| Crystal | System | Theory | Remark | Result |
|---|---|---|---|---|
| Al(CH$_{3}$)ClI(a) → Al(CH$_{3}$)I(a) + Cl(a) on the Al-terminated (001) face of θ-CuAl$_{2}$ | - | optB88-vdW//rev-vdW-DF2 | the same calculation in rev-vdW-DF2 missed its lab check | activation barrier relative to the adsorbed reactant 0.36 eV; saddle-point energy with respect to the gaseous reactant -1.55 eV |
| C–H activation step 1,3-CHD(ad) → c-CH$_{2}$CHCHCHCHCH(ad) + H(ad) on rhodium (211) | chd: 1,3-cyclohexadiene | RPBE//rev-vdW-DF2 | - | activation barrier relative to the adsorbed reactant 0.60 eV; saddle-point energy with respect to the gaseous reactant -0.92 eV |
| reaction Ru(tmm)(CO)* → Ru(tmm)* + CO* on Ru(10-11) | tmm: trimethylenemethane | RPBE//rev-vdW-DF2 | - | activation barrier relative to the adsorbed reactant 0.09 eV |
| SiHN(CH$_{3}$)$_{2}$* → N(CH$_{3}$)$_{2}$* + SiH* on Mo(110) | - | r²SCAN+rVV10//rev-vdW-DF2 | the same calculation in rev-vdW-DF2 missed its lab check | activation barrier relative to the adsorbed reactant 0.48 eV |
| CH$_{2}$CCHCCH$_{2}$* → CH$_{2}$CCHCCH* + H* on Ni/Si-terminated NiSi(111) | - | r²SCAN+rVV10//rev-vdW-DF2 | the same calculation in rev-vdW-DF2 missed its lab check; the surface itself rearranges | activation barrier relative to the adsorbed reactant 1.29 eV |
| hydrogen transfer from adsorbed BHN(C(CH$_{3}$)(NCH$_{3}$))(CH$_{3}$) to the Ir(111) surface leaving adsorbed BN(C(CH$_{3}$)(NCH$_{3}$))(CH$_{3}$) | - | rev-vdW-DF2 | this method missed its lab check | activation barrier relative to the adsorbed reactant 0.00 eV |
| CH$_{3}$CHCH$_{2}$(ads) → CH$_{2}$CHCH$_{2}$(ads) + H(ads) on Si-terminated RhSi(011) (MnP type, axes b < a < c) | - | r²SCAN+rVV10//rev-vdW-DF2 | the same calculation in rev-vdW-DF2 missed its lab check | activation barrier relative to the adsorbed reactant 0.63 eV; saddle-point energy with respect to the gaseous reactant -0.46 eV |
| CH$_{2}$(a) → CH(a) + H(a) on the Co(0001) facet | - | RPBE//rev-vdW-DF2 | - | activation barrier relative to the adsorbed reactant 0.25 eV |
| CH$_{2}$CCH(a) → CHCCH(a) + H(a) on the W(110) facet | - | rev-vdW-DF2 | this method missed its lab check | activation barrier relative to the adsorbed reactant 0.92 eV |
| Al(CH$_{3}$)$_{2}$ClF* → Al(CH$_{3}$)$_{2}$Cl* + F* on Al/Rh-terminated RhAl(110) | - | r²SCAN+rVV10//rev-vdW-DF2 | the same calculation in rev-vdW-DF2 missed its lab check; only an estimate, as no saddle converged | activation barrier relative to the adsorbed reactant 0.91 eV |
| dissociation of adsorbed SiH$_{3}$I into SiH$_{2}$I* and H* on Si-terminated t-WSi$_{2}$(112) (tetragonal) | - | RPBE//rev-vdW-DF2 | DFT didn't follow the whole path; the reactant is unbound in this method, so this means little | activation barrier relative to the adsorbed reactant 0.33 eV |
| dissociation of adsorbed SiCl$_{2}$I$_{2}$ into SiCl$_{2}$I* and I* on Si-terminated t-MoSi$_{2}$(112) (tetragonal) | - | rev-vdW-DF2 | this method missed its lab check; an adsorbate has partly split | activation barrier relative to the adsorbed reactant 0.15 eV |
| the reaction SiHF3* → SiF3* + H* on Si-terminated NiSi2(111) | - | r²SCAN+rVV10//rev-vdW-DF2 | the same calculation in rev-vdW-DF2 missed its lab check | activation barrier relative to the adsorbed reactant 0.69 eV; saddle-point energy with respect to the gaseous reactant 0.46 eV |
| the reaction HI* → H* + I* on N-terminated ε-TaN(10-11) | - | RPBE//rev-vdW-DF2 | - | activation barrier relative to the adsorbed reactant 0.26 eV; saddle-point energy with respect to the gaseous reactant -0.25 eV |
| Al–N(CH$_{3}$)$_{2}$ bond scission in Al(N(CH$_{3}$)$_{2}$)(Me-amd)* yielding Al(Me-amd)* + N(CH$_{3}$)$_{2}$* on NiAl(110) with Al/Ni termination | Me-amd: N,N'-dimethylacetamidinate | r²SCAN+rVV10//rev-vdW-DF2 | the same calculation in rev-vdW-DF2 missed its lab check | activation barrier relative to the adsorbed reactant 1.11 eV |
| I elimination from adsorbed cyclo[CH(SiI$_{2}$)CHCHCHCH] to adsorbed cyclo[CH(SiI)CHCHCHCH] plus adsorbed I on the Si-terminated Mo$_{3}$Si(110) surface | - | rev-vdW-DF2 | this method missed its lab check | activation barrier relative to the adsorbed reactant 0.32 eV |